Q: What does LAK on r2SCAN geometries give for a Ga atom (bonded to 4 O at 1.82 to 1.86 Å) in low-density amorphous InGaZnO4 (5.53 g/cm³) (defect-free, melt-quenched sample 6) (remark: such values missed their lab check; a learned potential made the glass)?
A: The NQCC C_Q for Ga-71 is 11.2 MHz.